At the SevenNet-0 (machine-learned potential) level, Al8Co (#139) (remark: without LO-TO splitting) shows a highest zone-center phonon frequency of 289 cm-1.
According to BEEF-vdW, Au5Fe2Si (#55) (remark: not the ground state) has a formation energy of 0.21 eV/atom.
According to rVV10, C10H7P3 (#2) has a hole mass (harmonic mean over directions) of 1.859 m_e, a shear modulus (Hill average) of 3.62 GPa, a Young's modulus (Hill average) of 9.84 GPa and a Poisson's ratio (Hill average) of 0.360.
According to PBEsol+D3(BJ), CO2 (#136) (0.5 GPa) has a computed smallest direct gap of 7.865 eV.
According to PET-OMat-S (machine-learned potential), Zr2CrHf2Mn (Cmcm) has a shear modulus (Hill average) of 35.53 GPa, a Young's modulus (Hill average) of 95.64 GPa, a Poisson's ratio (Hill average) of 0.346, a longitudinal speed of sound in a polycrystal of 3.975 km/s, a transverse speed of sound in a polycrystal of 1.930 km/s and an elastic Debye temperature of 243.0 K.
At the r²SCAN level, V3NbAl2N2 (P3m1) (-3% biaxial strain in the (11-20) plane) shows a lattice constant a of 2.838 Å, a lattice constant c of 13.08 Å, a density of 5.813 g/cm³, a mean distance to the nearest neighbour of 2.162 Å, a shortest distance from V to its first shell of neighbours of 1.956 Å and a longest distance from V to its first shell of neighbours of 2.009 Å.
According to PET-MAD-S 1.6 (machine-learned potential), Na3PSe4 (#31) has a lowest optical phonon at the zone centre (negative if imaginary) of 15.51 cm⁻¹.
According to mBEEF, Rh3Mn2Sb (#164) (+3% (0001) biaxial strain) has a net magnetic moment of 1.67 μB/atom.